Computed values

- tetragonal Ca4P2O (I4/mmm): r2SCAN+rVV10 static dielectric constant 24